Computed values

Crystal, Theory, Result
surface-bound Si(CH₃)₃(OC(CH₃)(CHC(CH₃)(O))) on Co(0001), rev-vdW-DF2, shortest bond from adsorbate C to surface Co 1.97 Å; shortest bond from adsorbate O to surface Co 2.02 Å; longest C-C bond length within the adsorbate 1.51 Å; longest C-O bond length within the adsorbate 1.43 Å; O-Si bond length within the adsorbate 1.72 Å; longest Si-C bond length within the adsorbate 1.87 Å
cyclo[CH2CH2CHCHCH] adsorbed on Si-terminated CoSi2(111), rev-vdW-DF2, shortest bond from adsorbate C to surface Co 2.03 Å; shortest bond from adsorbate C to surface Si 1.93 Å; longest C-C bond length within the adsorbate 1.55 Å